DFT results

r2SCAN gives the Hg2Nb2O7 pyrochlore (331) surface (remark: perhaps lowered by a distortion) a surface energy γ of 1.05 J/m2.

HSE06 gives alpha-Zn2V2O7 (temperature: 300) a lattice thermal conductivity (LTC) along the highest-LTC direction, HSE06-BTE, 300 K of 3.31 W/m·K, an average lattice thermal conductivity without isotope scattering at 300 K from the Boltzmann transport equation using HSE06 of 2.85 W/m·K, a τ_4ph⁻¹/τ_tot⁻¹ for heat-carrying phonons at T = 300 K (HSE06, Boltzmann equation) of 23.5 %, a Λ50 at 300 K (phonon BTE, HSE06) of 28.2 nm, a HSE06 lattice thermal conductivity in the a direction at 300 K from the phonon BTE of 2.82 W/m·K and a HSE06-BTE κl ∥ b at 300 K of 2.41 W/m·K.

r2SCAN+rVV10 predicts that Ag3Pb2Cl7 (Cm) has a B0 of 43 GPa.

r2SCAN predicts that PtGe2 (Pnnm) has a magnetic moment per atom of 0.00 Bohr magnetons per atom.

r2SCAN gives Zr6RuO (P-1) (non-spin-polarized) an average volume per atom of 19.2 Å³ per atom.

r2SCAN gives Pd6Cu7 (I4/mmm) a magnetic moment per atom of 0.00 Bohr magnetons per atom.

HSE06 gives AgI4 (P1) a theoretical energy gap of 1.70 eV.

HSE06 gives Al2MoO6 (P42/mnm) a magnetic moment per atom of 0.00 Bohr magnetons per atom.

r2SCAN+rVV10 gives BiZn2O2(PO4) (Pnma) a magnetic moment per atom of 0.00 Bohr magnetons per atom.

r2SCAN predicts that InCrCl6 (C2) has a formation enthalpy of -1.46 eV/atom.

PBEsol gives V3Cr2B6 (Cmmm) a magnetic moment per atom of 0.00 Bohr magnetons per atom.

strained cells' levels (r2SCAN, without spin-orbit coupling) predicts that Pb2Bi2O2S3 (C2/m) (temperature: 900, bands: hse06, carriers: electrons, doping: 19) has an electron deformation potential of 3.5 eV.

r2SCAN predicts that Ho2Ni2Sn (P4/mbm) has a r.m.s. velocity on the Fermi surface of 4.78 10⁵ m/s.

HSE06 predicts that KAlSiO4 (P31c) has a theoretical lowest direct bandgap of 6.30 eV, a D_calc of 2.58 g/cm^3 and an energy relative to competing phases of -47 meV per atom. In the lab, KAlSiO4 (kaliophilite) shows a density of 2.65 g/cm³ (X-ray density).

Boltzmann transport with scattering in proportion to the density of states (r2SCAN's bands fitted to HSE06's, with spin-orbit coupling) predicts that Hg2CdTe3 (Cc) (temperature: 600, bands: hse06) has an undoped Seebeck coefficient at 600 K (scattering rate proportional to the DOS) of -115 uV/K.

r2SCANh predicts that Pb4ZrTi3O12 (I4mm) has a formation enthalpy of -2.59 eV/atom.

r2SCAN gives Sc3ReB7 (Cmcm) a formation enthalpy of -0.80 eV/atom.

r2SCAN predicts that the La2Ni2Cd3 (101) surface (Cmmm) (non-spin-polarized) has a work function of 3.13 eV.

r2SCAN predicts that YVNi2Sn2 (R3m) has a G of 59 GPa and an elastic modulus (E) of 149 GPa.

r2SCAN+U with independent particles and r2SCAN+U's gap predicts that LaMo2O6 (P21) has a difference in optical absorption threshold between polarizations of 0.10 eV, a high-frequency dielectric constant ε∞ in the independent-particle approximation of 5.48, an absorption coefficient at 589 nm of 13.64 per μm and a photovoltaic efficiency limit for an absorber thickness of 50 nm of 11.9 %.

r2SCANh predicts that BeCdSi2As4 (I-4) has an electronic contribution to the dielectric constant of 10.00, a minimum optical phonon frequency at q = 0 of 81 cm^-1 and a highest Γ-point phonon frequency including LO–TO splitting of 483 cm^-1.

PBEsol+DMFT at 600 K with no U on the anions, paramagnetic, at long wavelengths predicts that ZnFe2V3O11 (P-1) (remark: with a gap that is probably too wide) has a n(ω→0) from DMFT of 2.319.

HSE06 predicts that ordered HgSe0.875S0.125 (F-43m) has a theoretical energy gap of 0.00 eV.

strained cells' stresses (r2SCAN) gives chalcopyrite CuAlSe2 (temperature: 600, bands: hse06, carriers: holes, doping: 19) a longitudinal modulus M passed to AMSET of 114 GPa.

r2SCAN gives Sc4In2O9 (P-3c1) a formation enthalpy of -3.14 eV/atom.

Boltzmann equation in r2SCAN+rVV10, with Te's mass set to 79 gives Mg3Te2S (Cc) (temperature: 300, grain: 20, mass of: Te, mass: 79.0) an off-diagonal share of the phonon thermal conductivity at 300 K from r2SCAN Boltzmann transport with one atomic species assigned a different mass of 1.46 %, a r2SCAN BTE 4ph share of heat-carrying phonon scattering at T = 300 K with mass substitution on one element of 12.2 %, a phonon mean free path at 50% cumulative lattice thermal conductivity at 300 K (BTE, r2SCAN, one element's mass changed) of 123.1 nm, an a-axis lattice thermal conductivity κ_lat at 300 K with mass substitution on one element (r2SCAN, phonon BTE) of 8.98 W/m·K, a r2SCAN lattice thermal conductivity κ_lat in the b direction at 300 K from the Boltzmann transport equation with one element's mass altered of 7.70 W/m·K and a r²SCAN Boltzmann transport lattice thermal conductivity κ_lat along c at 300 K with an artificial mass for one element of 8.96 W/m·K.

Boltzmann equation in r2SCAN+rVV10 predicts that chalcopyrite ZnSiAs2 has a fraction of the phonon thermal conductivity carried by interband tunneling at 300 K (r2SCAN BTE) of 0.71 %, a ratio of κL in the most conductive direction to that in the least conductive at 300 K (Boltzmann transport, r²SCAN) of 1.12, a lattice contribution to the thermal conductivity along the least conducting axis at 300 K, calculated by solving the BTE with the r²SCAN functional of 21.09 W/m·K, a mean ratio of phonon line width to phonon frequency at 300 K (DFT-BTE, r2SCAN) of 0.44 % and an isotropic average of the lattice thermal conductivity tensor at 300 K (Boltzmann transport, r2SCAN meta-GGA) of 22.75 W/m·K. When it is measured, the thermal conductivity is 0.14 W/(cm K) (300 K).

AMSET without the carriers' screening of phonons (r2SCAN's bands fitted to HSE06's, with spin-orbit coupling) predicts that ordered Sn0.5Ge0.5O2 (Cmmm) has an electron mobility at 900 K (AMSET) of 26 cm² V⁻¹ s⁻¹, an n-type PF_max at 900 K calculated with AMSET of 2.7 μW/(cm K²), a Seebeck coefficient calculated with AMSET at 900 K and an electron concentration of 10¹⁹ cm⁻³ of -238 uV/K, a maximum figure of merit zT under electron doping at 900 K using an assumed lattice thermal conductivity of 0.20, an electron drift mobility along the second-best axis at T = 900 K from AMSET of 25 cm² V⁻¹ s⁻¹ and a 1/τ_POP (electrons, pure crystal, 900 K) of 260.6 per ps.

r2SCAN predicts that RbLuO2 (R-3m) has a magnetic moment per atom of 0.00 Bohr magnetons per atom.

r2SCAN predicts that the CoGa (100) surface (P21) has a surface energy γ of 1.48 J/m2.

r2SCAN predicts that Sr2IrO3 (Immm) has a formation enthalpy of -2.20 eV/atom.

r2SCAN, without spin-orbit coupling, over all directions gives Mg2Ge2As3P (C2) an effective mass of electrons of 0.22 m_e.